DFT results

## Sr2Pd4As3 in I-4m2
r²SCAN results
volume per atom: 20.9 A^3/atom

## CS2 in P42/mnm, at 0.5 GPa
HSE06+D3 results
volume per atom: 27.6 A^3/atom

## NbVPt2 in P4/mmm
HLE17 results
density of electronic states g(E) within roughly 0.4 eV on either side of the Fermi level: 0.928 states/eV per atom

## Hf2PtSe4Te2 in Cm
r2SCAN+D3(BJ) results
average distance from the Pt site to its 6 nearest neighbors: 2.608 Å

## CdIn2SnAs3P in P1
SOGGA11 results
calculated bandgap: 0.00 eV

## CaCoF5 in C2/m, biaxial ε∥ = -1%, (001) plane
MACE-MPA-0 (machine-learned potential) results
volume per atom: 15.3 A^3/atom

## Au2In in P63/mmc
LDA results
density of electronic states g(E) within roughly 0.2 eV on either side of the Fermi level: 0.236 states/eV per atom

## Mg3LiAg2 in P4/mmm
HSE results
density of electronic states g(E) within roughly 0.2 eV on either side of the Fermi level: 0.257 states/eV per atom

## NiCN2 in Cmcm
GGA-PBEsol results
net magnetization: 0.00 μB per atom

## TaNb2MoC4 in Cm
GGA-PBEsol results
bulk modulus: 329 GPa

## Cr2Cu5Ni in I4/mmm
HSE results
remark: doubtful: it includes the strain energy of another functional's geometry
ΔHf: 0.10 eV atom⁻¹

## Sc5Rh4Cu in P4/mmm
GGA-PBEsol results
volume per atom: 16.3 A^3/atom